Relaxed structures from a DFT study of these cases:
- the sublimation In2(C8H15N2)2(Me)4(s) → In2(C8H15N2)2(Me)4(g) (C8H15N2 has SMILES CC(C)(C)N=C1CCC[N-]1); molecular crystal, hypothetical packing copied from the Al analogue
- the sublimation 1/2 In2(C8H15N2)2(Me)4(s) → InC10H21N2(g) (C8H15N2 has SMILES CC(C)(C)N=C1CCC[N-]1); molecular crystal, hypothetical packing copied from the Al analogue
- solid In2(C8H15N2)2(Me)4 (C8H15N2 has SMILES CC(C)(C)N=C1CCC[N-]1); molecular crystal, hypothetical packing copied from the Al analogue
- gaseous In2(C8H15N2)2(Me)4 (C8H15N2 has SMILES CC(C)(C)N=C1CCC[N-]1); hypothetical packing copied from the Al analogue
- gaseous InC10H21N2, the monomer of In2(C8H15N2)2(Me)4 (C8H15N2 has SMILES CC(C)(C)N=C1CCC[N-]1); hypothetical packing copied from the Al analogue

They can include metastable forms, forms that only their symmetry keeps from distorting, and reference structures, such as a clean host or a free molecule. Many lattices were held, and may come from another functional.

The crystal (InC10H21N2), relaxed in rev-vdW-DF2 with the lattice free:
{"group": "P2_1/c", "cell": {"a": 8.112, "b": 18.308, "c": 16.6, "beta": 104.05}, "sites": [["C", "4e", 0.0102, 0.1816, 0.9755], ["C", "4e", 0.0365, 0.0926, 0.4808], ["C", "4e", 0.0446, 0.611, 0.3152], ["C", "4e", 0.1032, 0.1352, 0.7591], ["C", "4e", 0.143, 0.2173, 0.7559], ["C", "4e", 0.1779, 0.1023, 0.6906], ["C", "4e", 0.2012, 0.1681, 0.6374], ["C", "4e", 0.229, 0.1048, 0.5105], ["C", "4e", 0.2308, 0.0051, 0.0668], ["C", "4e", 0.292, 0.1268, 0.4338], ["C", "4e", 0.2943, 0.658, 0.9066], ["C", "4e", 0.3035, 0.6843, 0.1733], ["C", "4e", 0.3226, 0.0342, 0.5459], ["C", "4e", 0.3308, 0.5133, 0.7195], ["C", "4e", 0.3682, 0.0271, 0.1443], ["C", "4e", 0.3786, 0.7482, 0.231], ["C", "4e", 0.4173, 0.619, 0.2085], ["C", "4e", 0.46, 0.5026, 0.3703], ["C", "4e", 0.4675, 0.1803, 0.9763], ["C", "4e", 0.4834, 0.1448, 0.2058], ["H", "4e", 0.0082, 0.0516, 0.4306], ["H", "4e", 0.0206, 0.5739, 0.9693], ["H", "4e", 0.0235, 0.1319, 0.9402], ["H", "4e", 0.024, 0.11, 0.2508], ["H", "4e", 0.0253, 0.6443, 0.0433], ["H", "4e", 0.0351, 0.6265, 0.7554], ["H", "4e", 0.0398, 0.2477, 0.2668], ["H", "4e", 0.0758, 0.5544, 0.3361], ["H", "4e", 0.0772, 0.227, 0.9542], ["H", "4e", 0.0966, 0.0595, 0.655], ["H", "4e", 0.1017, 0.0162, 0.0744], ["H", "4e", 0.1259, 0.695, 0.5359], ["H", "4e", 0.158, 0.1112, 0.8205], ["H", "4e", 0.1648, 0.6411, 0.3216], ["H", "4e", 0.172, 0.6739, 0.1769], ["H", "4e", 0.1736, 0.688, 0.8866], ["H", "4e", 0.2111, 0.0064, 0.2322], ["H", "4e", 0.2335, 0.1785, 0.4073], ["H", "4e", 0.2382, 0.5539, 0.5552], ["H", "4e", 0.2484, 0.0349, 0.0117], ["H", "4e", 0.2581, 0.084, 0.3858], ["H", "4e", 0.2594, 0.2321, 0.8036], ["H", "4e", 0.271, 0.0096, 0.5948], ["H", "4e", 0.2796, 0.7163, 0.7455], ["H", "4e", 0.292, 0.6287, 0.9642], ["H", "4e", 0.3011, 0.6956, 0.1079], ["H", "4e", 0.3032, 0.6176, 0.8587], ["H", "4e", 0.3044, 0.0778, 0.7158], ["H", "4e", 0.3112, 0.5067, 0.9961], ["H", "4e", 0.317, 0.5723, 0.706], ["H", "4e", 0.3402, 0.1558, 0.9612], ["H", "4e", 0.3433, 0.5693, 0.2119], ["H", "4e", 0.3523, 0.5176, 0.3187], ["H", "4e", 0.4314, 0.1329, 0.449], ["H", "4e", 0.4328, 0.5067, 0.7763], ["H", "4e", 0.4382, 0.6375, 0.4992], ["H", "4e", 0.4395, 0.5285, 0.427], ["H", "4e", 0.4584, 0.0571, 0.8785], ["H", "4e", 0.4587, 0.0454, 0.5714], ["H", "4e", 0.4604, 0.7162, 0.7031], ["H", "4e", 0.4917, 0.1054, 0.3288], ["H", "4e", 0.4949, 0.2033, 0.9197], ["In", "4e", 0.1087, 0.1638, 0.1087], ["In", "4e", 0.4927, 0.2355, 0.5711], ["N", "4e", 0.1693, 0.2301, 0.6728], ["N", "4e", 0.2608, 0.1676, 0.569], ["N", "4e", 0.3645, 0.1083, 0.1507], ["N", "4e", 0.48, 0.7142, 0.3066]]}

A free molecule (20 C, 42 H, 2 In and 4 N atoms), relaxed in rev-vdW-DF2:
68
pbc="F F F"
H -2.095 -3.049 3.27
H -2.979 -1.511 3.108
H -3.805 -3.06 2.801
H -2.035 -3.734 -0.491
H -3.116 -4.463 0.729
H -1.374 -4.327 1.051
H -3.477 -1.7 -0.625
H -4.005 -0.865 0.869
H -4.564 -2.514 0.534
H -0.052 1.255 -3.717
H 1.592 0.555 -3.828
H 1.227 2.084 -4.647
H -0.427 3.423 -2.551
H 0.92 4.183 -3.445
H 0.871 4.265 -1.671
H 3.493 1.576 -2.471
H 3.31 3.202 -1.768
H 3.214 2.985 -3.525
H 2.153 3.924 -0.157
H 3.035 2.554 0.535
H 0.133 -2.146 3.385
H -0.209 -3.672 2.556
H 1.435 1.31 2.681
H -0.101 2.182 2.898
H 2.429 -0.804 2.111
H 3.062 -1.786 0.769
H 2.251 3.615 2.603
H 0.755 4.17 1.806
H 2.418 -3.01 3.169
H 2.022 -3.804 1.621
H -1.903 0.826 -2.113
H -2.465 2.356 -1.38
H -3.549 0.937 -1.414
H -2.126 0.773 3.408
H -3.712 0.926 2.605
H -2.625 2.332 2.692
H 3.854 -0.528 -1.266
H 3.436 -0.945 -2.95
H 3.436 -2.21 -1.7
H -1.529 -1.474 -2.039
H -0.418 -2.784 -2.532
H -0.61 -1.344 -3.572
C 1.054 1.998 -0.073
C -0.091 -1.869 1.269
N 0.284 1.534 0.914
N 0.985 -1.362 0.662
N -1.328 -1.535 0.905
N 0.997 1.496 -1.305
C -2.853 -2.517 2.681
C -2.233 -3.82 0.588
C -3.702 -1.836 0.444
C 1.022 1.494 -3.741
C 0.656 3.621 -2.535
C 2.951 2.529 -2.557
C 2.041 3.037 0.477
C 0.339 -2.728 2.467
C 0.744 2.041 2.21
C 2.197 -1.652 1.434
C 1.481 3.343 1.867
C 1.841 -2.909 2.239
C -2.49 -2.424 1.186
C 1.429 2.29 -2.49
C -2.504 1.259 -1.304
C -2.658 1.238 2.566
C 3.202 -1.152 -1.896
C -0.575 -1.694 -2.53
In -1.741 0.679 0.65
In 1.083 -0.765 -1.468

A free molecule (20 C, 42 H, 2 In and 4 N atoms), relaxed in rev-vdW-DF2:
68
pbc="F F F"
H -2.167 -3.034 3.234
H -3.046 -1.496 3.044
H -3.866 -3.045 2.727
H -2.026 -3.739 -0.521
H -3.133 -4.461 0.682
H -1.398 -4.323 1.038
H -3.46 -1.705 -0.698
H -4.021 -0.861 0.778
H -4.574 -2.512 0.44
H 3.288 2.966 -3.472
H 3.545 1.565 -2.401
H 3.347 3.197 -1.715
H 1.678 0.538 -3.797
H 1.323 2.063 -4.628
H 0.029 1.232 -3.721
H -0.373 3.408 -2.57
H 0.989 4.165 -3.443
H 0.907 4.255 -1.671
H 2.158 3.922 -0.129
H 3.028 2.556 0.585
H 0.06 -2.13 3.392
H -0.266 -3.661 2.565
H 1.39 1.319 2.705
H -0.151 2.189 2.891
H 2.386 -0.798 2.158
H 3.045 -1.79 0.836
H 2.204 3.624 2.633
H 0.722 4.174 1.806
H 2.349 -2.996 3.23
H 1.985 -3.801 1.68
H -1.827 0.91 -2.141
H -2.508 2.378 -1.383
H -3.501 0.899 -1.502
H -2.672 2.336 2.644
H -2.183 0.78 3.372
H -3.755 0.929 2.541
H 3.876 -0.546 -1.19
H 3.491 -0.965 -2.881
H 3.461 -2.228 -1.628
H -1.503 -1.37 -2.149
H -0.451 -2.786 -2.427
H -0.466 -1.446 -3.608
C 1.059 1.995 -0.058
C -0.119 -1.866 1.27
N 0.271 1.535 0.916
N 0.971 -1.364 0.683
N -1.347 -1.532 0.877
N 1.027 1.488 -1.289
C -2.911 -2.504 2.626
C -2.247 -3.819 0.554
C -3.709 -1.835 0.366
C 3.005 2.517 -2.506
C 1.102 1.475 -3.724
C 0.709 3.607 -2.536
C 2.035 3.038 0.506
C 0.285 -2.718 2.482
C 0.707 2.046 2.219
C 2.166 -1.65 1.482
C 1.448 3.348 1.885
C 1.791 -2.901 2.287
C -2.515 -2.42 1.138
C 1.482 2.277 -2.468
C -2.482 1.279 -1.343
C -2.701 1.243 2.519
C 3.235 -1.169 -1.831
C -0.532 -1.694 -2.539
In -1.752 0.684 0.619
In 1.11 -0.772 -1.446

A free molecule (10 C, 21 H, 1 In and 2 N atoms), relaxed in rev-vdW-DF2:
34
pbc="F F F"
H 2.483 -1.669 -2.672
H 1.066 -2.549 -2.02
H 2.725 -3.055 -1.575
H 2.868 0.831 1.857
H 4.013 0.91 0.483
H 4.091 -0.456 1.628
H 1.038 1.273 -2.454
H 1.303 2.464 -1.147
H 0.156 2.825 -2.469
H -1.135 0.01 -2.599
H -2.039 1.552 -2.627
H -2.444 0.301 -1.427
H -0.512 2.858 0.602
H -2.11 2.085 0.419
H -1.582 3.306 -0.757
H -2.721 -0.174 0.722
H -1.87 0.465 2.142
H -0.094 -1.727 3.282
H -0.29 -3.187 2.284
H -2.525 -1.718 3.044
H -2.422 -2.467 1.43
N 0.051 0.336 -0.195
C -0.533 -0.43 0.72
N 0.209 -1.433 1.2
In 1.973 -0.851 -0.091
C 2.08 -2.193 -1.793
C 3.413 0.237 1.111
C 0.547 2.028 -1.818
C -1.614 0.776 -1.97
C -1.238 2.468 -0.129
C -1.886 -0.362 1.41
C -0.466 -2.099 2.305
C -1.953 -1.734 2.105
C -0.582 1.382 -1

A free molecule (10 C, 21 H, 1 In and 2 N atoms), relaxed in rev-vdW-DF2:
34
pbc="F F F"
H 2.187 2.123 -1.527
H 2.483 3.565 -0.509
H 1.078 3.527 -1.605
H -1.535 3.364 1.859
H -0.135 3.292 2.962
H -1.178 1.853 2.75
H -2.698 -1.188 0.362
H -1.678 -2.457 -0.368
H -3.032 -1.775 -1.291
H -1.566 1.59 -1.929
H -2.712 1.164 -0.624
H -2.945 0.51 -2.271
H 0.035 -1.801 -2.196
H 0.036 -0.134 -2.826
H -1.33 -1.229 -3.187
H 0.658 -2.729 -0.276
H -0.028 -2.547 1.35
H 1.906 -0.924 3.049
H 3.317 -0.505 2.049
H 2.281 -3.083 1.972
H 2.908 -2.3 0.5
N -0.353 0.055 -0.161
C 0.55 -0.666 0.492
N 1.445 0.025 1.205
In 0.507 1.998 0.614
C 1.707 2.919 -0.941
C -0.732 2.718 2.241
C -2.232 -1.531 -0.575
C -2.191 0.781 -1.516
C -0.603 -0.931 -2.414
C 0.746 -2.164 0.662
C 2.277 -0.864 2.004
C 2.148 -2.228 1.294
C -1.321 -0.429 -1.147
